DFT-r2SCAN predicts that Ti-substituted Pca2₁ Hf$_{0.5}$Zr$_{0.5}$O$_2$, 6.25% of cation sites ((001)-oriented film at -3% epitaxial strain, biaxial, one Hf$_{15}$Zr$_{15}$Ti$_2$O$_{64}$ special quasirandom structure, uniform switching in which polar layers become spacers and vice versa) (remark: the same calculation in r2SCAN+rVV10 missed its lab check; real films switch at far lower fields) has an intrinsic coercive field for forward switching, from the steepest slope of the energy path of 16.4 MV/cm and an intrinsic switching field from the maximum slope of the energy path, backward of 16.6 MV/cm.
DFT-PBEsol gives Pca2₁ Hf$_{0.5}$Zr$_{0.5}$O$_2$ with 6.25% La on cation sites, compensated by vacancies on 1.56% of O sites ((111) film with ε$_{xx}$ = ε$_{yy}$ = +3% in the film plane, one Hf$_{15}$Zr$_{15}$La$_2$O$_{63}$ SQS supercell, homogeneous reversal via space group Pbcm, O atoms traversing the cation planes) (remark: the same calculation in r2SCAN+rVV10 missed its lab check; real films switch at far lower fields) an intrinsic coercive field for forward switching, from the steepest slope of the energy path of 17.9 MV/cm and an intrinsic switching field from the maximum slope of the energy path, backward of 16.7 MV/cm.